DFT results

Q: What does r2SCAN meta-GGA give for an O vacancy next to 2 N incorporated in place of 2 O near the interface of an amorphous SiO2 film on amorphous InGaZnO4 in model 2 (0.5 Å into the amorphous InGaZnO4 from interface 2) (remark: one site in one model; one charge is only metastable; the defect moves or rebonds away from this site; includes a wider rearrangement of the stack; the same calculation in HSE06 missed its lab check)?
A: The transition level above valence band of amorphous InGaZnO4 (0/-1) is 4.10 eV and the transition level above valence band of amorphous InGaZnO4 (0/-2) is 2.57 eV.